The (01-15) surface of Sc4Sb3S [R-3m] was studied in r²SCAN+rVV10, where its work function φ equals 4.0 eV.

MoO(PO4) [P4/n] was studied in r²SCAN+U, where its calculated band gap E_g equals 2.1 eV.

Within r²SCAN+U, Rb5GdMo4O16 [P2/m, monoclinic] is found to have a crystallographic density D_x of 4.35 g/cm³ and a formation energy ΔE_cp relative to the most competing phases of 2 meV per atom.

Within r²SCAN, a neutral Mg vacancy in Mg2HgSe3 [Cc] (Mg-rich) is found to have an E_f of 4.8 eV.